Formula	Symmetry	Case	Functional	Remark	Result	experimental value
Zn3Cd2In2S8	F222, #22	ε_biax = -3.6% in the (001) plane	BEEF-vdW	-	cell volume per atom 23.4 Å3/atom	-
CsBe4P3	P4/mmm	+2% uniaxial strain along [100]	DD-r2SCANH	-	computed bandgap 1.63 eV	-
indium(III) nitride	P63/mmc, #194	-	HSE12	-	computed bandgap 0.79 eV	InN (P63mc): band gap 0.68 eV (300 K, direct)
Zr5Ru3	P4/mmm	-0.75% uniaxial strain along [110]	DFT-HSE06	-	computed bandgap 0.00 eV	-
Pt2AgS3	P-3m1, #164	-	DFT-HSE06	-	formation enthalpy -0.45 eV atom⁻¹	-
MoO2	P42/mnm	on the lattice of VO2	mBEEF	-	electronic DOS in a window of about ±0.2 eV centered on the Fermi energy 0.524 states/eV per atom	-
ScTiMn4	F-43m, #216	ε_biax = -2% in the (111) plane	PET-OMat-S (machine-learned potential)	-	cell volume per atom 13.1 Å3/atom	-
TaNb2Co6Cu3	Immm, #71	-	PET-OMat-S (machine-learned potential)	-	VRH shear modulus G 54.91 GPa; VRH-averaged elastic modulus E 151.2 GPa; max. Γ phonon freq. (computed cell) 255.2 1/cm; enthalpy of mixing ΔH_mix from the Fm-3m end members NbCo2Cu and TaCo2Cu -0.232 meV per atom; isotropic Poisson ratio (VRH) 0.377; polycrystalline P-wave velocity 5.254 km/s	-
Sc3ZrSb2	P-4m2, #115	-	DFT-r2SCAN	-	formation enthalpy -0.88 eV atom⁻¹	-
La3Rh2In3	P-62m, #189	-	DFT-PBEsol	without LO-TO splitting	top zone-centre optical mode 150 1/cm	-
MgCuAl	Imma, #74	-	DFT-PBEsol	-	lowest zone-center optical phonon frequency (negative if imaginary) 92.20 1/cm	-
BeHgGeS4	I-4, #82	constrained to the BeHgGeSe4 lattice	HISS	without LO-TO splitting	top zone-centre optical mode 462 1/cm	-
sodium bisulfide	P21/m, #11	-	BEEF-vdW	-	cell volume per atom 17.6 Å3/atom	-
TiNbGa2As2	P4mm, #99	-	DFT-HSE06	-	B0 126 GPa	-
CaSnTe2	P4/mmm, #123	-	MS-PBEl	-	cell volume per atom 32.8 Å3/atom	-
La4CuAu2Ge	Pmm2, #25	-	MACE-MPA-0 (machine-learned potential)	-	polycrystalline transverse sound velocity 1.283 km/s; Debye temperature derived from elastic moduli 142.8 K	-